Computed values

LiZrNiIn in F-43m, neutral In vacancy, 32-atom cell; hybrid DFT (HSE06) (remark: doubtful: the moment doesn't fit the electron count, so bands are partly filled on this k-mesh); calculated HOMO-LUMO gap 0.000 eV; net spin magnetisation per cell 1.25 Bohr magnetons; maximum site-projected spin moment 0.119 Bohr magnetons
Sn3Pt2S8Se2 in P3m1, As substituting for S (site 5 of 8), 1 in 24; rVV10; calculated HOMO-LUMO gap 0.000 eV
stibnite antimony trisulfide in Pnma, Sb-site W (W_Sb) (5-fold site), 1/16 substitution; hybrid DFT (HSE06); calculated HOMO-LUMO gap 0.774 eV; net spin magnetisation per cell 3 Bohr magnetons; maximum site-projected spin moment 2.037 Bohr magnetons
K2AuMnBr6 (potassium gold manganese bromide) in P-1; hybrid DFT (HSE06); calculated HOMO-LUMO gap 1.340 eV; maximum site-projected spin moment 4.067 Bohr magnetons
Cs2TiSb2 (cesium titanium antimonide) in Ibam, neutral Sb monovacancy (V_Sb), calculated in a cell of 30 atoms; DFT-PBEsol; calculated HOMO-LUMO gap 0.000 eV
Mo3VTe8 in P-6m2, neutral Te vacancy (site 3 of 4), 36-atom cell; rVV10; calculated HOMO-LUMO gap 0.000 eV
BaSiSe3 in C2/m, Si-site Al (Al_Si), 1/8 substitution; hybrid DFT (HSE06); calculated HOMO-LUMO gap 0.000 eV
ordered ZnSe0.375Te0.625 in P3m1, Te-site Cl (Cl_Te) (site 5 of 5), 1/15 substitution; r²SCAN+rVV10; calculated HOMO-LUMO gap 0.000 eV
Cd2HgSeTe2 in C2, Te-site Sb (Sb_Te), 1/8 substitution; DFT (LDA); calculated HOMO-LUMO gap 0.000 eV
In2NP in P3m1; hybrid DFT (HSE06) (remark: doubtful); calculated HOMO-LUMO gap 0.065 eV
ordered Hf0.75Zr0.25S1.75Se0.25 in Pm, Hf-site Nb (Nb_Hf) (site 2 of 3), 1/6 substitution; rVV10; calculated HOMO-LUMO gap 0.000 eV
YSc3C2S2 in P3m1, neutral C on the S site (C_S) (next to 6 Sc), calculated in a cell of 32 atoms; hybrid DFT (HSE06); calculated HOMO-LUMO gap 0.000 eV
SrAgCrSe3 (strontium silver chromium selenide) in P21/m, Ag-site Pb (Pb_Ag), 1/4 substitution; hybrid DFT (HSE06); calculated HOMO-LUMO gap 0.695 eV; net spin magnetisation per cell 13 Bohr magnetons; maximum site-projected spin moment 3.667 Bohr magnetons
Si2CN4 in Pc, Si-site vanadium, 1/8 substitution; DFT (r2SCAN); calculated HOMO-LUMO gap 0.713 eV
MgPbSSe in P-6m2, neutral Pb on the Se site (Pb_Se), calculated in a cell of 32 atoms; rSCAN; calculated HOMO-LUMO gap 0.000 eV
In2Ga4As5Sb in Pm, Ga-site Fe (Fe_Ga) (site 1 of 4), 1/8 substitution; hybrid DFT (HSE06) (remark: doubtful: the moment doesn't fit the electron count, so bands are partly filled on this k-mesh); calculated HOMO-LUMO gap 0.000 eV; net spin magnetisation per cell 4 Bohr magnetons; maximum site-projected spin moment 3.492 Bohr magnetons